Simulation summary

| Compound | Case | Functional | Remark | Result |
|---|---|---|---|---|
| amorphous Al2O3 with 7.2 F atoms/nm² | O atom (bonded to H and O; donating an H bond to F) of intact adsorbed H2O2, at a coverage of 0.90/nm² | HSE06 ΔSCF on r²SCAN+rVV10 geometries | its lab check passed, but had no case like this; one small patch, and a learned potential made the glass; the surface is metastable, as it has a lower form; a bond of the surface opens; less sure, as electrons probably drifted into a level that the hole pulls down | core-level O 1s binding energy (from the vacuum level of the adsorbate-free surface, calibrated to one measured line) 541.32 eV; core-level O 1s binding-energy shift (relative to the substrate's own line) 3.61 eV |
| hydroxylated (-111) surface of monoclinic HfO2 (2.3 terminal OH/nm², 2.3 bridging OH/nm², 2.3 H2O/nm²) | O atom (bonded to C, and to Hf of the surface) of intact adsorbed Mo(CO)6, at a coverage of 0.76/nm² | r²SCAN ΔSCF on r²SCAN+rVV10 geometries | its lab check passed, but had no case like this | core-level O 1s binding energy (from the vacuum level of the adsorbate-free surface, calibrated to one measured line) 539.29 eV; core-level O 1s binding-energy shift (relative to the substrate's own line) 4.55 eV; initial-state part of the O 1s shift (relative to the substrate's own line) 3.98 eV; final-state (screening) part of the O 1s shift (relative to the substrate's own line) 0.57 eV |
| (101)-oriented α-cristobalite SiO2 with a single-silanol surface concentration of 4.9 × 10¹⁴ cm⁻² | O atom (in C3H7O2V; bonded to V) of the adsorbed product of the step O-VO(OiPr)2* + H → O-VO(OiPr)* + iPrOH (earlier: VO(OiPr)3 binds at O-H and loses OiPr as iPrOH), at a coverage of 0.61/nm² | r²SCAN ΔSCF on r²SCAN+rVV10 geometries | its lab check passed, but had no case like this; the product may have lower forms | core-level O 1s binding energy (from the vacuum level of the adsorbate-free surface, calibrated to one measured line) 536.16 eV; core-level O 1s binding-energy shift (relative to the substrate's own line) -1.81 eV; initial-state part of the O 1s shift (relative to the substrate's own line) -0.66 eV; final-state (screening) part of the O 1s shift (relative to the substrate's own line) -1.15 eV |